Simulation summary

* 4% biaxially tensile-strained free-standing ML 2H-WS2 containing one S_W defect: HSE06 hybrid DFT (remark: a charge is only barely stable) favored charge state with the Fermi energy at the gap centre 0.00 e, most positive thermodynamically stable charge 0.00 e, smallest stable q (signed) -1 e
* isolated O adatom on a freestanding 2H-phase WSe2 monolayer biaxially stretched by 4%: rev-vdW-DF2 favored charge state with the Fermi energy at the gap centre 0.00 e